First-principles data

Task: estimate the r2SCAN+rVV10 result for polar orthorhombic (Pca21) Hf0.5Zr0.5O2 with In on 6.25% of the cation sites and Ta on 6.25% of the cation sites (stress-free, one quasi-random Hf14Zr14In2Ta2O64 cell).
Answer: density 8.367 g/cm3 and effective polar phonon wavenumber 307 cm^-1

Task: estimate the r2SCAN+rVV10 result for ZnO (wurtzite), Ca content 8.33% of cation sites ((0001) film, +1% epitaxial strain, one Zn₄₄Ca₄O₄₈ SQS supercell).
Answer: density 5.416 g/cm3, effective polar phonon wavenumber perpendicular to c 396 cm^-1 and effective polar phonon frequency along the c axis 353 cm^-1

Q: What does r2SCAN+rVV10 give for polar orthorhombic (Pca21) ZrO2 with La on 6.25% of the cation sites and Ta on 6.25% of the cation sites (stress-free, one quasi-random Zr28La2Ta2O64 cell)?
A: The density is 6.349 g/cm3 and the effective polar phonon wavenumber is 290 cm^-1.

Task: estimate the r2SCAN+rVV10 result for m-phase Hf₀.₅Zr₀.₅O₂ (P21/c) containing aluminum at 12.5% and niobium at 12.5% of all cations (0 GPa, Hf₁₂Zr₁₂Al₄Nb₄O₆₄ quasirandom supercell, single configuration).
Answer: density 7.317 g/cm3 and effective polar phonon wavenumber 340 cm^-1

Task: estimate the r2SCAN+rVV10 result for monoclinic HfO₂ (P21/c) (εxx = εyy = -2% referred to the polar phase's (011) plane, this phase's own lowest-energy orientation).
Answer: density 9.997 g/cm3 and effective polar phonon wavenumber 319 cm^-1

Task: estimate the r2SCAN+rVV10 result for wurtzite GaN with B on 16.7% of the cation sites ((0001) film at 0% biaxial strain, one quasi-random Ga40B8N48 cell).
Answer: density 5.966 g/cm3, effective polar phonon wavenumber perpendicular to c 582 cm^-1 and effective polar phonon frequency along the c axis 522 cm^-1

Task: estimate the PBEsol result for calcium atoms randomly occupying aluminum lattice sites in CaAl₂ in Fd-3m (9% of Al sites, equivalent to 5.9 per 100 total lattice sites).
Answer: density 2.39 g/cm3 and volume change relative to the perfect crystal with the same number of lattice sites (uncertainty at least 0.5 percentage points) 6.8 %

Task: estimate the rev-vdW-DF2 result for solid Ga2(C4H7O2)2(Et)4 (C4H7O2 has SMILES CC(=O)C(C)[O-]) (hypothetical P-1 molecular crystal with the packing of its Al counterpart, primitive cell with Z = 2, disorder represented by an ordered model).
Answer: density 1.388 g/cm3